First-principles data

According to r2SCAN, iodine replacing tellurium (site 3 of 4) in CsTe4 (space group P2_1/c, monoclinic) (1 of 32 replaced) has a lattice constant a of 8.022 Å, a lattice constant b of 7.526 Å, a lattice constant c of 14.25 Å, a mean distance from the doped site to its 5 nearest neighbours of 3.451 Å and a change in volume per atom of 0.836 %.
At the PBEsol level, Na4Ta3NbSe6Te2 (space group Cm) shows a formation energy of -0.87 eV/atom.